When LaFeSi (Pnma) is calculated with r2SCAN meta-GGA, the largest spin magnetic moment in an atom-centered sphere is 2.56 μB and the energy difference E_non-AM − EAM between the most stable non-altermagnetic and altermagnetic orders is -34 meV per magnetic atom.